Simulation summary

## S2 Sn1 [Fd-3m, No. 227], +1% biaxial strain parallel to (001), zero out-of-plane strain
CHGNet 0.3.0 (machine-learned potential) results
strain energy per atom: 0.845 meV per atom
mean biaxial stress (tension positive): 0.499 GPa

## zinc-blende GaN [F-43m, No. 216], (001) in-plane biaxial strain of +1.2%
DFT (LDA) results
strain energy per atom: 2.579 meV per atom
mean biaxial stress (tension positive): 3.022 GPa